Formula; Symmetry; System; Theory; Result
Zn₂SeS; R3m; Se self-interstitial (Seᵢ); r²SCAN with HSE06 band edges; "unpaired electrons (charge +1) 1; unpaired electrons (charge 0) 0.00"
BeAl₂SiN₄; I-42m; C substitutional on N (C_N); r²SCAN with HSE06 band edges; "unpaired electrons (charge +3) 0.00; unpaired electrons (charge +1) 2; unpaired electrons (charge 0) 1; unpaired electrons (charge -1) 0.00"
MgGa2SiN4; I-42m; Ga vacancy; r²SCAN with HSE06 band edges; "unpaired electrons (charge -2) 1; unpaired electrons (charge -3) 0.00"
ZnGa2SiAs4; I-42m; As vacancy; r²SCAN with HSE06 band edges; "unpaired electrons (charge +1) 0.00; unpaired electrons (charge 0) 1; unpaired electrons (charge -1) 0.00; unpaired electrons (charge -2) 1; unpaired electrons (charge -3) 0.00"